* gaseous 4-MeOC6H4NH2⁺, doublet, cation of: 4-methoxyaniline: ωB97X-D3(BJ) minimum C-O bond length 1.314 Å, largest bond distance r(C–O) 1.441 Å